Simulation summary

Formula  Symmetry  Method  Remark  v$_{t}$ (polycrystal) [km/s]  Debye temperature from elastic wave velocities [K]
tetragonal Ca-La-Pd-Pt compound Ca$_{2}$La$_{4}$PdPt$_{5}$  I4/mmm  PET-OMat-S (machine-learned potential)  -  1.505  175.2
monoclinic Pb$_{4}$SnSeTe$_{4}$  C2/m  PET-OMat-S (machine-learned potential)  -  1.583  162.7
orthorhombic Ta-Nb-Ni compound TaNbNi  Ima2  HISS  -  2.683  360.5
monoclinic Zn$_{3}$PBrI$_{2}$  Pm  GGA-PBEsol  -  1.741  190.5
orthorhombic GeSi$_{5}$C$_{6}$  Pmm2  r²SCAN  -  7.251  1081
monoclinic Mg$_{4}$GeSe$_{4}$S  Cm  PET-OMAD-S (machine-learned potential)  -  3.107  377.8
Cs3Tl2InO6  C2/m  GGA-PBEsol  -  2.001  257.2
orthorhombic ordered MgS$_{0.2}$Se$_{0.8}$  Immm  r²SCAN  -  3.518  428.1
monoclinic Sn$_{2}$Ge$_{3}$C  Cm  GGA-PBEsol  -  2.799  330.4
monoclinic scandium indium yttrium nitride Sc$_{2}$InYN$_{4}$  P2/m  GGA-PBEsol  -  4.608  658.4
cubic cesium potassium rubidium telluride Cs$_{4}$K$_{3}$RbTe$_{4}$  P$\bar{4}$3m  MACE-MPA-0 (machine-learned potential)  -  1.003  89.28
orthorhombic Zr-V-Co compound ZrV$_{3}$Co$_{2}$  Fmm2  HSE06  -  2.538  357.3
monoclinic Ca$_{2}$SiSe$_{2}$S$_{2}$  Cc  PET-OMat-S (machine-learned potential)  -  2.338  264.9
tetragonal Mo-Ru-Ir-Al compound Mo$_{2}$RuIr$_{5}$Al$_{4}$  I4/mmm  PET-OMAD-S (machine-learned potential)  -  3.178  440.1
monoclinic ordered In$_{0.5}$Ga$_{0.5}$Se  Cc  GGA-PBEsol  -  1.623  182.0
triclinic ordered Cr$_{4}$Al$_{0.5}$In$_{0.5}$  P$\bar{1}$  HSE06  not the ground state; doubtful  4.211  603.6
Rh2CoAl3  P4/mmm  HSE06  -  3.850  544.6
monoclinic cadmium magnesium zinc sulfide CdMgZnS$_{3}$  Cc  PET-OMAD-S (machine-learned potential)  -  2.375  283.6
HgZnCd2Te4  Pmm2  Stillinger-Weber (force field)  -  1.700  177.8
NaLiAg2Sr2S4  Cm  PET-OMat-S (machine-learned potential)  -  2.532  296.4
orthorhombic Hf-Zr-Co-Ni compound HfZrCoNi  Amm2  GGA-PBEsol  -  1.946  261.6
monoclinic Hg$_{2}$CdZn$_{3}$Se$_{4}$Te$_{2}$  Cm  MACE-MPA-0 (machine-learned potential)  -  1.622  176.1
orthorhombic La-Ce-Ir-Ga compound LaCeIr$_{2}$Ga$_{6}$  Amm2  MACE-MPA-0 (machine-learned potential)  -  1.639  202.9
tetragonal Al$_{3}$GaAs$_{2}$Sb$_{2}$  P$\bar{4}$m2  GGA-PBEsol  -  2.783  311.9
orthorhombic CaSr$_{3}$K$_{2}$Rb$_{2}$P$_{4}$  Fmm2  GGA-PBEsol  -  1.834  187.4
monoclinic cesium silver gold selenide CsAgAu$_{2}$Se$_{2}$  C2/m  GGA-PBEsol  -  0.978  103.5
monoclinic sodium yttrium bismuth oxide Na$_{2}$YBiO$_{4}$  P2/m  HSE06  -  2.841  386.1
orthorhombic RbKCs$_{2}$SeS  I2$_{1}$2$_{1}$2$_{1}$  HISS  -  1.327  126.5
monoclinic ZnLi$_{2}$BrCl$_{3}$  Cm  SG4  -  1.574  181.3
monoclinic Ti-Ta-W compound Ti$_{2}$TaW$_{5}$  C2/m  EAM (force field)  -  2.690  351.0
trigonal Ba-La-Zn-In compound BaLaZnIn$_{3}$  P3m1  GGA-PBEsol  -  2.051  220.4
orthorhombic Ti-Ir-Rh-Sn compound Ti$_{2}$Ir$_{3}$RhSn$_{2}$  C222  PET-MAD-S 1.6 (machine-learned potential)  -  2.579  342.6